{"formula": "α-Al2O3", "sg": "R-3c", "case": "C on O's site next to Si on Al's site, charge 0, spin 1/2, about C1 symmetry, nucleus: O with 4 Al at 1.85 to 1.97 Å, 2.74 Å from the atom with the most spin", "xc": "HSE06 hybrid DFT", "net p-electron spin within the atom's projector augmented-wave sphere [electrons]": 0.024}
{"formula": "monoclinic ZrO2", "sg": "P21/c", "case": "Os on Zr's site, charge +3, spin 1/2, about C1 symmetry, nucleus: O with 1 Os at 1.84 Å and 2 Zr at 2.33 to 2.34 Å, 1.84 Å from the atom with the most spin", "xc": "HSE06 hybrid DFT", "net p-electron spin within the atom's projector augmented-wave sphere [electrons]": 0.079}
{"formula": "wurtzite AlN", "case": "lithium–gallium defect pair (LiAl–GaAl), charge +1, spin 3/2, about Cs symmetry, nucleus: N with 2 Al at 1.89 Å, 1 Ga at 1.96 Å and 1 Li at 2.08 Å, 3.48 Å from the atom with the most spin", "xc": "HSE06 hybrid DFT", "net p-electron spin within the atom's projector augmented-wave sphere [electrons]": 0.474}
{"formula": "alpha-quartz SiO2", "sg": "P3221", "case": "Hf on Si's site next to interstitial O, charge +2, spin 1, about C1 symmetry, nucleus: O with 2 Si at 1.57 to 1.64 Å, 3.14 Å from the atom with the most spin", "xc": "HSE06 hybrid DFT", "net p-electron spin within the atom's projector augmented-wave sphere [electrons]": 0.007}